- CsAgI2 (space group P4/nmm, no. 129): DFT (PBEsol) (remark: without LO-TO splitting) maximum zone-center phonon frequency (no LO-TO splitting) 138 cm^-1